Computed values

Compound & Case & Functional & Ni-Cl distance (bond that the reaction breaks) [Å] & Ni-Cl Mayer bond order (bond that the reaction breaks) & Si-N distance (bond that the reaction breaks) [Å] & Si-N Mayer bond order (bond that the reaction breaks) & Ni-N distance (bond that the reaction forms) [Å] & Ni-N Mayer bond order (bond that the reaction forms) \\
\hline
reactant complex of the gas-phase ligand exchange NiCl2 + Si(CH3)3(N(CH3)2) → Ni(N(CH3)2)Cl + SiCl(CH3)3 & on the triplet surface & ωB97X-D3(BJ) & 2.15 & 0.93 & 1.82 & 0.78 & 2.04 & 0.49 \\